First-principles data

r2SCAN meta-GGA run on InGaZnO4 with an amorphous structure, Zn atom (bonded to 3 O; to 4 O without the defect; 2.10 Å from the defect) at an O vacancy (charge 0; the missing O was bonded to 2 Ga and 1 Zn; nearest metals In at 2.1 Å, Zn at 2.1 Å, Ga at 2.2 Å, Ga at 2.9 Å and In at 3.2 Å) (remark: such values missed their lab check; a learned potential made the glass) finished: ⁶⁷Zn quadrupole coupling constant (C_Q) = 13.2 MHz, asymmetry ηQ of the quadrupole coupling tensor = 0.71